First-principles data

compound	system	method	bond distance of the new Si-Ge bond in the product state [Å]
hydrogen-terminated Ge(110) surface	reaction SiH3CH3(g) + H* → SiH2CH3* + H2(g) (exchange with a surface group; the two bonds swap partners) at a surface Ge atom, slab model with a 1.36 nm² lateral cell	r2SCAN+rVV10	2.39